Calculated properties

| crystal | symmetry | functional | remark | result |
|---|---|---|---|---|
| (11-20) rhombohedral Sc2HfTaRu4 surface | R-3m, No. 166 | r2SCAN | - | γ_surf 2.5 J m⁻² |
| rhombohedral CsY6Ni4Bi5Te2 | R-3m, No. 166 | r2SCAN+rVV10 | - | E_form -1.0 eV atom⁻¹ |
| wolframite-type MnMoO4 | - | r2SCAN+U | - | shear modulus 40 GPa; tensile modulus 109 GPa |
| (100) monoclinic AgGaOS surface | P21/c, No. 14 | r2SCAN | - | γ_surf 0.3 J m⁻² |
| rhombohedral MgIn2Te4 | R-3m, No. 166 | HSE06+D3 | - | net magnetic moment μ 0.0 μ_B/atom |
| tetragonal CsSr3Zn3Si20 | P42/mmc, No. 131 | r2SCAN | - | E_form -0.2 eV atom⁻¹ |
| monoclinic Hf10Ta2Be4HgSi8Te4 | P2/m, No. 10 | r2SCAN+rVV10 | - | bulk modulus 51 GPa |
| monoclinic Cu2PdO4 | C2/m, No. 12 | r2SCAN | the magnetic order is undecided | largest atomic magnetic moment 0.09 μ_B; saturation magnetization 0.05 T; abs(P(EF)) 70 %; lowest energy among non-FM spin configurations, referenced to FM 3 meV per magnetic atom |